* bilayer of MoSiGeN4 (N-Ge-N-Mo-N-Si-N from the bottom) on MoSiGeN4 (N-Si-N-Mo-N-Ge-N from the bottom) in AbBcBbA AcCbCcA stacking, site order: bottom to top, uppercase = anion: r2SCAN+rVV10 (remark: not checked against measurements) stacking energy relative to AbBcBbA BaAcAaB 89.50 meV per unit cell, spacing of the atomic planes bounding the van der Waals gap 3.381 Å
* bilayer of WSiGeN4 (N-Ge-N-W-N-Si-N from the bottom) on WSiGeN4 (N-Si-N-W-N-Ge-N from the bottom) in AbBcBbA CbBaBbC stacking, site order: bottom to top, uppercase = anion: DFT (LDA) (remark: not checked against measurements) stacking energy relative to AbBcBbA BaAcAaB 37.25 meV per unit cell, spacing of the atomic planes bounding the van der Waals gap 3.013 Å, in-plane rigid-layer mode frequency 7.4 cm-1, ω_LBM (rigid layers) 19.3 cm-1